{"compound": "MoSc₃O₆", "space_group": "R3̄, rhombohedral", "method": "r²SCAN+U", "largest atom-resolved magnetic moment [μB]": 1.74, "magnetization [T]": 0.00, "E(lowest non-FM order) − E(FM) [meV per magnetic atom]": -2}
{"compound": "Ti₂GeO₂", "space_group": "Pmmn, orthorhombic", "method": "r²SCAN", "remark": "the magnetic order is undecided", "largest atom-resolved magnetic moment [μB]": 0.37, "magnetization [T]": 0.00, "absolute spin polarisation at the Fermi level [%]": 0.00, "E(lowest non-FM order) − E(FM) [meV per magnetic atom]": -3}
{"compound": "NiCo₃Cr₆Si₂C₂", "space_group": "Ima2, orthorhombic", "method": "r²SCAN", "largest atom-resolved magnetic moment [μB]": 1.82, "magnetization [T]": 0.00, "absolute spin polarisation at the Fermi level [%]": 0.00, "E(lowest non-FM order) − E(FM) [meV per magnetic atom]": -44}
{"compound": "V₂OS₃", "space_group": "C2/m, monoclinic", "method": "r²SCAN+rVV10", "remark": "the magnetic order is undecided", "largest atom-resolved magnetic moment [μB]": 1.05, "magnetization [T]": 0.22, "absolute spin polarisation at the Fermi level [%]": 78, "E(lowest non-FM order) − E(FM) [meV per magnetic atom]": 3}